Calculated properties

| Crystal | Symmetry | Method | Result |
|---|---|---|---|
| Pd₃Se₂ | R32 | r²SCAN+rVV10 | volume 18.6 Å³ per atom |
| RbZn(SO4)Cl | P21/c | DFT-HSE06 | calculated band gap 6.56 eV |